Computed values

LAK on r2SCAN geometries run on amorphous InGaZnO4, In atom (neighbours O at 2.03, 2.16, 2.22 and 2.32 Å; H at 1.89 and 2.45 Å; nearest metal In at 3.13 Å; 1.89 Å from the defect) at an O vacancy holding two H (charge 0; as two H on metals; the missing O was bonded to 2 In and 1 Zn; nearest metals In at 2.0 Å, In at 2.4 Å, Zn at 3.2 Å, Ga at 3.3 Å and Ga at 3.6 Å) (remark: such values missed their lab check, which had only other elements; a learned potential made the glass) finished: ¹¹⁵In nuclear quadrupole coupling constant (C_Q) = -341 MHz, η (EFG) = 0.38
LAK on r2SCAN geometries run on amorphous In-Ga-Zn oxide (In:Ga:Zn = 2:1:1), In atom (bonded to 6 O at 2.10 to 2.49 Å), defect-free, quenched sample 2 (remark: such values missed their lab check, which had only other elements; a learned potential made the glass) finished: ¹¹⁵In nuclear quadrupole coupling constant (C_Q) = 231 MHz